Calculations on La₂Ir₃PtGa₄ in P-4m2 with DFT (r2SCAN) yield a permittivity at 633 nm (ε1) of 1.0 and a permittivity at 633 nm (ε2) of 16.
With DFT (r2SCAN), we obtain for SrCu₃As₂ in C2/m a permittivity at 633 nm (ε1) of 7.9 and a permittivity at 633 nm (ε2) of 12.
With r2SCAN+rVV10, we obtain for Nb₂MoS₆ in C2/m a permittivity at 633 nm (ε1) of 9.8 and a permittivity at 633 nm (ε2) of 14.
Calculations on Ti₂NiIr₉ in P4/mmm with DFT (r2SCAN) yield a permittivity at 633 nm (ε1) of -1.7 and a permittivity at 633 nm (ε2) of 34.